First-principles data

Ti5VGa6 in Immm, #71, (001) surface plane, 17.5 Å thick film
functional: BEEF-vdW
remark: doubtful: it includes the strain energy of another functional's geometry
surface energy: 1.38 J/m2

YbPdPb in P-62m, #189, (10-10) surface plane, 13.5 Å thick film
functional: HSE06
remark: doubtful: it includes the strain energy of another functional's geometry
surface energy: 0.85 J/m2

MgMnBi2S4Cl2 in C2/m, #12, (010) surface plane, 7.7 Å thick film
functional: r2SCAN+rVV10
remark: not the ground state
electron affinity: 3.87 eV

Au6Ag5In in Immm, #71, (001) surface plane, 12.2 Å thick film
functional: HSEsol
computed band gap: 0.00 eV

HgGaTeI in P3m1, #156, two-dimensional crystal, 1-layer slab
functional: r2SCAN+D3(BJ)
remark: doubtful
electron affinity: 3.70 eV

La2RhBi4 in P-4m2
functional: r2SCAN
lattice constant a: 4.651 Å
lattice constant c: 9.925 Å

B2 TiRu, Sr_Ti, on 1 of 16 sublattice sites
functional: PBEsol
density of states within about 0.4 eV of the Fermi level: 0.331 states/eV per atom

Ti2InN in P63/mmc, #194, Mg_In, on 1 of 8 sublattice sites
functional: r2SCAN
lattice constant a: 3.068 Å
lattice constant c: 14.04 Å
mean distance from the doped site to its 12 nearest neighbours: 3.030 Å
change in volume per atom: 0.038 %

HfPt4Se10 in P-3m1, #164, neutral V_Pt (site 1 of 2), 45 atoms per supercell
functional: rev-vdW-DF2
density of states within about 0.4 eV of the Fermi level: 0.237 states/eV per atom

Hf3Ir3GaGe2 in P-62m
functional: PBEsol
elastic constant C33: 315.7 GPa
elastic constant C44: 94.10 GPa
Poisson's ratio (Hill average): 0.298
longitudinal speed of sound in a polycrystal: 4.792 km/s
transverse speed of sound in a polycrystal: 2.570 km/s
elastic Debye temperature: 338.2 K

3R-silver indium oxide, Cr_Ag, 25% Cr substitution
functional: PBEsol
remark: doubtful: the moment doesn't fit the electron count, so bands are partly filled on this k-mesh
net spin moment of the cell: 4.76 μB
largest spin moment on one atom: 3.273 μB

BaSr2AlO in Pmmm, #47, neutral V_Sr, 30 atoms per supercell
functional: HISS
density of states within about 0.4 eV of the Fermi level: 0.577 states/eV per atom

NbRuP in Pnma, #62, (010) surface plane, 3.7 Å thick film
functional: TM
work function: 4.48 eV

RhCo3N in Pm-3m, neutral Co-on-Rh antisite, 40-atom cell, from the pure elements
functional: PET-OMat-S (machine-learned potential)
formation energy: -0.05 eV

In2Ga3AlN6 in R3, #146, C_N (site 4 of 4), on 1 of 12 sublattice sites
functional: HSE06
remark: doubtful: it includes the strain energy of another functional's geometry
substitution energy: 3.56 eV

W2Fe3P in P63/mmc, #194
functional: SevenNet-0 (machine-learned potential)
lowest optical phonon at the zone centre (negative if imaginary): -76.47 cm⁻¹